First-principles data

compound; case; functional; remark; ⁷¹Ga QCC (C_Q) [MHz]; quadrupole asymmetry parameter η
InGaZnO₄ (amorphous); "Ga atom (bonded to 4 O; 3.35 Å from the defect) at an O vacancy holding one H (charge -1; as H on metal; the missing O was bonded to 1 Ga and 3 Zn; nearest metals Zn at 1.8 Å, Zn at 1.9 Å, Zn at 2.0 Å, Ga at 3.0 Å and In at 3.3 Å)"; DFT (r2SCAN); "such values missed their lab check; a learned potential made the glass; it may ionize in a larger cell; metals trap two of the electrons, and in HSE06 such forms are almost never as stable as charge +1"; -9.6; 0.88